First-principles data

Fe3GaAl2 in P4/mmm, -3.6% biaxial strain in the (001) plane by r²SCAN → computed band gap 0.00 eV
ordered Sn0.25Si0.75 in P-3m1, at 6 GPa by GFN1-xTB (tight binding) → volume 22.5 Å³ per atom
NiC2N2SeS in Cm by r2SCANh → largest spin moment on one atom 1.552 μB
MgZn3Se2Te2 in Cm by GGA-PBEsol → electron effective mass 0.13 electron masses
Cs2HgGeSe4 in I-4 by DFT-LDA → electron effective mass 0.28 electron masses
ZrPtPdMg in F-43m by HSE03 → elastic constant C44 55.66 GPa, Poisson's ratio (Hill average) 0.376, longitudinal speed of sound in a polycrystal 4.418 km/s, transverse speed of sound in a polycrystal 1.967 km/s, elastic Debye temperature 255.8 K
Sn2TeSe6 in P-31m by MS0 → electron effective mass 0.44 electron masses
Ti3CoIr2Al6 in Cmmm, at 15 GPa by r²SCAN → longest distance from Ir to its first shell of neighbours 2.842 Å, change in volume -7.851 %